{"compound": "6-atom Bi cluster adsorbed on H-passivated Si(100)-2×1, one H bonded to every dimer atom", "system": "unreacted with the surface", "method": "r2SCAN+rVV10", "remark": "this method missed its lab check; the flat form isn't level", "energy of the heaped or upright form less the flat-lying form [eV]": -1.96}
{"compound": "a 4-atom Co cluster on Cu(100)", "system": "unreacted with the surface", "method": "r2SCAN+rVV10", "remark": "this method missed its lab check", "energy of the heaped or upright form less the flat-lying form [eV]": 0.99}
{"compound": "Ni5/Ru(0001)", "system": "unreacted with the surface", "method": "RPBE", "remark": "the same calculation in r2SCAN+rVV10 missed its lab check", "energy of the heaped or upright form less the flat-lying form [eV]": 1.28}
{"compound": "2-atom Cu cluster on bare distorted cubic TaN(100)", "system": "unreacted with the surface", "method": "RPBE", "remark": "the same calculation in r2SCAN+rVV10 missed its lab check; the heaped form may be barely stable, or a saddle; a soft, vacancy-free slab, unlike the real crystal", "energy of the heaped or upright form less the flat-lying form [eV]": 0.41}
{"compound": "a 4-atom Cu cluster on monolayer 1T-HfS2", "system": "unreacted with the surface", "method": "r2SCAN+rVV10", "remark": "this method missed its lab check; the flat form isn't level", "energy of the heaped or upright form less the flat-lying form [eV]": -0.49}
{"compound": "Ta_2 on O-terminated TiN(111), O filling every site of the next N layer", "system": "unreacted with the surface", "method": "PBEsol", "remark": "the same calculation in r2SCAN+rVV10 missed its lab check; rests on an intact structure that is metastable against reacting with the surface; its magnetic state differs between methods; an idealized termination", "energy of the heaped or upright form less the flat-lying form [eV]": 1.29}
{"compound": "W_3 cluster on α-cristobalite SiO2(101) with 4.9 single silanols per nm²", "system": "unreacted with the surface", "method": "rev-vdW-DF2", "remark": "the same calculation in r2SCAN+rVV10 missed its lab check; may include a change of the surface itself; rests on an intact structure that is metastable against reacting with the surface; the flat form isn't level", "energy of the heaped or upright form less the flat-lying form [eV]": -0.39}
{"compound": "Ti_5 on one layer of hexagonal BN (h-BN)", "system": "unreacted with the surface", "method": "r2SCAN+rVV10", "remark": "this method missed its lab check", "energy of the heaped or upright form less the flat-lying form [eV]": -0.45}